First-principles data

r2SCAN+D3(BJ) gives a free-standing 2D crystal of WReS$_{2}$Se$_{2}$ (Cm, #8) (1L) (remark: doubtful) a work function of 4.28 eV.

SG4 predicts that a (110)-oriented surface of RhSn$_{4}$ (I4$_{1}$/acd, #142) (8.9 Å thin film) has a work function of 4.17 eV.

rMS-RPBEl gives a sheet of Li2IrCl6 (R-3) (1 layer) a work function of 6.80 eV.

DFT-HSE06 gives the (100) surface of V7Ru (I4/mmm) (8.4 Å film) a work function of 4.83 eV.

DFT-PBEsol gives a (010)-oriented surface of CoNi$_{2}$ (C2/c, #15) (11.0 Å thin film) a work function of 4.52 eV.

DFT (LDA) predicts that a (110)-oriented surface of IrRh$_{3}$ (Pmmm, #47) (10.9 Å thin film) has a work function of 5.55 eV.

HSE03 predicts that a (010)-oriented surface of La$_{6}$GeTe$_{5}$ (C2/m, #12) (20.2 Å thin film) has a work function of 2.80 eV.

SCAN+rVV10 gives a (101)-oriented surface of Ti$_{2}$Ge (I4/mcm, #140) (3.9 Å thin film) a work function of 3.95 eV.